Calculated properties

formula & symmetry & method & remark & result \\
\hline
Cu4SnSiS6 & Cm & PBEsol & doubtful: the gap is so narrow that the bands may be inverted & harmonic average of the effective mass of holes over crystal directions 0.835 mₑ \\
Mg6S3OSe2 & P1 & mBJ & - & harmonic average of the effective mass of holes over crystal directions 1.293 mₑ \\
In2SnTe5 & P1 & HISS & doubtful & harmonic average of the effective mass of holes over crystal directions 0.464 mₑ \\
Na2PbZnF6 & Fm-3m & TASK & - & harmonic average of the effective mass of holes over crystal directions 0.846 mₑ \\
Al2In2P3Sb & Pmm2 & r2SCAN & doubtful & harmonic average of the effective mass of holes over crystal directions 0.358 mₑ \\
MgCdSi2P4 & I-4 & LDA & - & harmonic average of the effective mass of holes over crystal directions 0.340 mₑ \\
IrTeI & P3m1 & rev-vdW-DF2 & doubtful: two programs disagree under rev-vdW-DF2 & harmonic average of the effective mass of holes over crystal directions 0.687 mₑ \\
Pb3Sn2Se4Te & R3m & HISS & - & harmonic average of the effective mass of holes over crystal directions 0.128 mₑ \\
Ba2LuFeO6 & Fm-3m & r2SCAN-L & not the ground state; doubtful & harmonic average of the effective mass of holes over crystal directions 1.810 mₑ \\
CdHgZn2Te4 & P-42m & PBEsol & - & harmonic average of the effective mass of holes over crystal directions 0.093 mₑ; VRH shear modulus G 18.18 GPa; VRH Young's modulus 48.15 GPa; C11 60.34 GPa; C12 37.69 GPa \\
Ba6ZrSe5S3 & Fmm2 & PBEsol & - & harmonic average of the effective mass of holes over crystal directions 0.715 mₑ; VRH shear modulus G 22.69 GPa; VRH Young's modulus 57.25 GPa; maximum zone-centre phonon frequency ω_max of the modelled cell 257.2 cm^-1; mixing enthalpy with respect to Fm-3m Ba6ZrS8 and Fm-3m Ba6ZrSe8 9.612 meV per atom; Poisson's ratio from the Hill-averaged bulk and shear moduli 0.261 \\
Rb2AuI & R-3m & LDA & doubtful & harmonic average of the effective mass of holes over crystal directions 3.930 mₑ \\
Hf3TiRh4Sb4 & P-43m & EV93 & - & harmonic average of the effective mass of holes over crystal directions 0.458 mₑ \\
ZnB2SiO6 & R-3 & PBEsol & doubtful & harmonic average of the effective mass of holes over crystal directions 1.621 mₑ \\
NaScBi2O6 & R3 & r2SCAN+D3(BJ) & - & harmonic average of the effective mass of holes over crystal directions 1.704 mₑ \\
Lu6WS12 & R-3 & r2SCAN+SOC & - & harmonic average of the effective mass of holes over crystal directions 0.504 mₑ \\